Computed values

Task: estimate the transition-state theory on HSE06-D3(BJ)//r2SCAN+rVV10 with a ωB97M-V cluster correction result for the reaction SbH3(g) → SbH2* + H* (dissociative adsorption) at the two atoms of one dimer (bare Si and bare Si) on otherwise Cl-covered Si(001)-2×1 (2.36 nm² cell) (remark: r2SCAN+rVV10 missed its lab check on barriers).
Answer: log10 of the rate of crossing the barrier in s⁻¹ (from the gas at 1 Torr, per free site, 1000 °C) 4.3, log10 of the rate constant of crossing the barrier in s⁻¹ (from the adsorbed state, 400 °C) 7.8, log10 of the rate constant of crossing the barrier in s⁻¹ (from the adsorbed state, 600 °C) 9.0, log10 of the rate constant of crossing the barrier in s⁻¹ (from the adsorbed state, 800 °C) 9.7 and log10 of the rate constant of crossing the barrier in s⁻¹ (from the adsorbed state, 1000 °C) 10.2

Task: estimate the transition-state theory on ωB97M-V//r2SCAN+rVV10 result for the etch step (*O)3SiF + HF(g) → (*O)2SiF2 + *OH (HF breaking the Si-O back bond, with a neighbouring group of the surface as the proton's relay) on amorphous SiO2 slab with an areal density of 4.1 OH per nm² (initial first coordination shell of one Si: F at 1.58 Å and O at 1.60, 1.61, 1.63 Å, in-plane cell area 1.45 nm²) (remark: r2SCAN+rVV10 missed its lab check on barriers; one patch of a glass that a learned potential made; one site of one small amorphous model; the reference surface relaxed to a lower form; the surface is metastable, as it has a lower form).
Answer: log10 of the rate of crossing the barrier in s⁻¹ (from the gas at 1 Torr, per free site, 25 °C) -4.3, log10 of the rate of crossing the barrier in s⁻¹ (from the gas at 1 Torr, per free site, 250 °C) -1.6, log10 of the rate of crossing the barrier in s⁻¹ (from the gas at 1 Torr, per free site, 600 °C) -0.2, log10 of the rate constant of crossing the barrier in s⁻¹ (from the adsorbed state, 25 °C) -2.4, log10 of the rate constant of crossing the barrier in s⁻¹ (from the adsorbed state, 250 °C) 3.8 and log10 of the rate constant of crossing the barrier in s⁻¹ (from the adsorbed state, 600 °C) 7.1